Simulation summary

Compound & Space group & System & Theory & Result & expt. \\
\hline
beta-silicon nitride & - & - & DFT-LDA & calculated direct gap Eg,dir 4.405 eV & Si3N4 (γ, spinel, Fd-3m): band gap 5.05 eV (direct) \\
PtPdGeSi & Pmc21 & - & MACE-MPA-0 (machine-learned potential) & bulk modulus B0 146 GPa & - \\
monoclinic Ti3MoSi3Ge & Pm & (001)-plane biaxial strain: -2% & GGA-PBEsol & cell volume per atom 14.3 A^3/atom & - \\
orthorhombic ZrTi2NiSi4 & Pmm2 & - & GGA-PBEsol & cell volume per atom 14.5 A^3/atom & - \\